Computed values

We ran PBEsol on Ba(O2)5 (space group P4/mcc) and found that its highest polar longitudinal optical phonon frequency is 1261 1/cm.

We ran r2SCAN on BaAl4S7 (space group Pmn21) (temp. 600 K) and found that its κL,a is 0.57 W/m·K, its lattice thermal conductivity along the b axis is 0.74 W/m·K and its κph ∥ c is 0.93 W/m·K.

We ran HSE06 + SOC on p-type conduction in Ba2ZrTiS6 (space group R-3m) and found that its peak τ-scaled power factor σS²/τ at 300 K under the constraint abs(S) ≥ 100 μV K⁻¹ is 7.8 ×10¹⁰ W/(m K² s).

We ran r2SCAN on double perovskite Sr2HoSbO6 and found that its maximum phonon frequency is 751 1/cm, its average phonon frequency is 309 1/cm, its ΘD from the first moment of the phonon DOS is 593 K, its widest gap in the phonon density of states is 83 1/cm, its energy of zero-point lattice vibrations is 57.5 meV atom⁻¹ and its cv at 298 K is 0.361 J/g·K.

When Cr2ZrTaO8 (space group Cmmm) is calculated with r2SCAN+U (remark: has imaginary modes; without LO-TO splitting), the highest-frequency Γ mode without LO–TO splitting is 814 1/cm.

When PbSe (space group Cmcm) is calculated with HSE06 + SOC, the Sa (undoped, 600 K) is 465 uV/K, the Sa (undoped, 900 K) is 355 uV/K, the undoped thermopower at 600 K with ∇T along b is -822 uV/K, the undoped thermopower at 900 K with ∇T along b is -647 uV/K, the intrinsic Seebeck coefficient along the c axis at 600 K is 106 uV/K and the intrinsic Seebeck coefficient along the c axis at 900 K is 104 uV/K.

We ran r2SCAN on Ca2WN3 (space group P-1) (temp. 300 K) and found that its cutoff frequency for 50% of the phonon heat transport is 54 1/cm and its cutoff frequency for 90% of the phonon heat transport is 211 1/cm.

When half-Heusler HfCoSb (space group F-43m) is calculated with r2SCAN (remark: signs depend on the cell's orientation), the piezoelectric modulus d14 is -4.0 pC/N.

We ran HSE06 + SOC on n-type conduction in GeSi2O6 (space group C2/c) and found that its Seebeck coefficient α for a doping density of 1e+18/cm³ at 900 K is -558 uV/K, its Seebeck coefficient α for a doping density of 1e+19/cm³ at 900 K is -361 uV/K and its Seebeck coefficient α for a doping density of 1e+20/cm³ at 900 K is -176 uV/K.

We ran HSE06 + SOC on electrons in Zn2Sn2SbP3 (space group C2) and found that its Seebeck coefficient α for a doping density of 1e+18/cm³ at 900 K is -488 uV/K, its Seebeck coefficient α for a doping density of 1e+19/cm³ at 900 K is -311 uV/K and its Seebeck coefficient α for a doping density of 1e+20/cm³ at 900 K is -189 uV/K.

When Mg3Se2S (space group Cc) is calculated with r2SCAN+rVV10, the Mg-projected mean phonon frequency is 255 1/cm, the Se-projected mean phonon frequency is 137 1/cm and the S-projected mean phonon frequency is 235 1/cm.

When Sr2GaSbS5 (space group Cmc21) is calculated with r2SCAN (remark: signs depend on the cell's orientation), the d32 coefficient for second-harmonic generation is 7.28 pm/V, the d33 coefficient for second-harmonic generation is 6.10 pm/V and the d31 coefficient for second-harmonic generation is 4.73 pm/V.

We ran r2SCAN+rVV10 on KPb2(CO3)2F (space group P63/mmc) and found that its mean onsite force constant of the potassium atoms is 62 N/m, its mean onsite force constant of the lead atoms is 93 N/m, its mean onsite force constant of the carbon atoms is 866 N/m, its mean onsite force constant of the oxygen atoms is 367 N/m and its mean onsite force constant of the fluorine atoms is 52 N/m.

We ran r2SCAN on Th2S5 (space group Pbcn) and found that its highest polar longitudinal optical phonon frequency is 404 1/cm.

When ordered CdTe0.75Se0.25 (space group Pmm2) (temp. 300 K) is calculated with r2SCAN+rVV10, the cutoff frequency for 50% of the phonon heat transport is 22 1/cm and the cutoff frequency for 90% of the phonon heat transport is 57 1/cm.

When LiSbF6 (space group R-3) is calculated with r2SCAN, the root mean square atomic displacement (Li, ∥ c, 298 K) is 0.134 Å, the square root of the mean-square displacement (MSD) of Li along an axis normal to c at 298 K is 0.139 Å, the root mean square atomic displacement (Sb, ∥ c, 298 K) is 0.094 Å, the square root of the mean-square displacement (MSD) of Sb along an axis normal to c at 298 K is 0.100 Å, the root mean square atomic displacement (F, ∥ c, 298 K) is 0.133 Å and the square root of the mean-square displacement (MSD) of F along an axis normal to c at 298 K is 0.134 Å.

We ran r2SCAN on LaAl(PO4)2 (space group P-3) (temp. 300 K) and found that its heat-carrier mean free path (median) is 2.6 nm, its median vg of heat-carrying phonons is 2.9 km/s and its median τph (heat carriers) is 0.92 ps.

We ran r2SCAN on Mg2TaN3 (space group Cmc21) and found that its 1D u_rms(Mg) at 0 K is 0.051 Å, its 1D u_rms(Ta) at 0 K is 0.027 Å and its 1D u_rms(N) at 0 K is 0.053 Å.

We ran r2SCAN on SrMg5P4 (space group P-3m1) and found that its cv at 298 K is 0.671 J/g·K.

When suolunite (Ca2Si2O5(OH)2·H2O) (temp. 300 K) is calculated with r2SCAN, the κL,a is 1.6 W/m·K, the lattice thermal conductivity along the b axis is 1.6 W/m·K and the κph ∥ c is 1.6 W/m·K.

When n-type conduction in YScO3 (space group Pnma) is calculated with HSE06 + SOC, the Seebeck coefficient α for a doping density of 1e+18/cm³ at 300 K is -743 uV/K, the Seebeck coefficient α for a doping density of 1e+19/cm³ at 300 K is -545 uV/K, the Seebeck coefficient α for a doping density of 1e+20/cm³ at 300 K is -350 uV/K and the Seebeck coefficient α for a doping density of 1e+21/cm³ at 300 K is -175 uV/K.

When Pr2SiO4(CN2) (space group P-1) is calculated with r2SCAN, the static dielectric constant is 11.9.

When In7Te10 (space group R32) is calculated with r2SCAN+rVV10, the phonon free energy Fph(50 K) is 17 meV atom⁻¹, the phonon free energy Fph(100 K) is 9 meV atom⁻¹, the phonon free energy Fph(200 K) is -23 meV atom⁻¹, the phonon free energy Fph(298 K) is -67 meV atom⁻¹, the phonon free energy Fph(600 K) is -244 meV atom⁻¹ and the phonon free energy Fph(1000 K) is -540 meV atom⁻¹.

We ran r2SCAN on Ba4Sn3O10 (space group I4/mmm) (remark: without LO-TO splitting) and found that its highest-frequency Γ mode without LO–TO splitting is 686 1/cm.

When ZrRhP (space group Pnma) is calculated with r2SCAN, the mean onsite force constant of the zirconium atoms is 195 N/m, the mean onsite force constant of the rhodium atoms is 160 N/m and the mean onsite force constant of the phosphorus atoms is 190 N/m.

When Cu2HfTe2Se (space group C2/m) (temp. 300 K) is calculated with r2SCAN, the cubic-to-harmonic force ratio in percent at classical thermal displacements is 21, the percent of heat-carrying phonon scattering due to four-phonon processes is 7 and the percentage contribution of tunneling to thermal conductivity is 4.

We ran r2SCAN+rVV10 on CeSe2Br2 (space group C2/m) (temp. 300 K) and found that its ω at 50% κph accumulation (100 nm grains) is 26 1/cm and its ω at 90% κph accumulation (100 nm grains) is 124 1/cm.

We ran r2SCAN+U on MnRhTeO6 (space group P-31c) and found that its 1D u_rms(Mn) at 0 K is 0.043 Å, its 1D u_rms(Rh) at 0 K is 0.031 Å, its 1D u_rms(Te) at 0 K is 0.029 Å and its 1D u_rms(O) at 0 K is 0.054 Å.

We ran r2SCAN on kukharenkoite-(La) (Ba2La(CO3)3F) and found that its hole polaron coupling constant (Froehlich alpha) is 8.73 and its averaged LO-phonon energy ELO is 46 meV.

When p-type conduction in Mg(AsF6)2 (space group P-1) is calculated with r2SCAN + SOC (remark: The holes are so heavy that they may hop rather than move in bands, which the calculation assumes), the Seebeck coefficient α for a doping density of 1e+18/cm³ at 300 K is 855 uV/K, the Seebeck coefficient α for a doping density of 1e+19/cm³ at 300 K is 656 uV/K, the Seebeck coefficient α for a doping density of 1e+20/cm³ at 300 K is 458 uV/K and the Seebeck coefficient α for a doping density of 1e+21/cm³ at 300 K is 263 uV/K.

We ran r2SCAN+rVV10 on V3Te2 (space group I4/mmm) and found that its 1D u_rms(V) at 0 K is 0.045 Å and its 1D u_rms(Te) at 0 K is 0.038 Å.

We ran r2SCAN on La2ZnPtO6 (space group P21/c) (at 300 K) and found that its heat-carrier mean free path (median) is 34 nm, its median vg of heat-carrying phonons is 2.5 km/s and its median τph (heat carriers) is 13 ps.